BiHf4AsP2 (#187) / MACE-MPA-0 (machine-learned potential) / elastic constant C44 113.6 GPa / Poisson's ratio (Hill average) 0.265 / longitudinal speed of sound in a polycrystal 4.547 km/s / transverse speed of sound in a polycrystal 2.570 km/s / elastic Debye temperature 313.1 K
Sn4CuPd2 (#166) / PET-OMAD-S (machine-learned potential) / elastic constant C44 36.30 GPa / Poisson's ratio (Hill average) 0.363 / longitudinal speed of sound in a polycrystal 3.834 km/s / transverse speed of sound in a polycrystal 1.779 km/s / elastic Debye temperature 218.4 K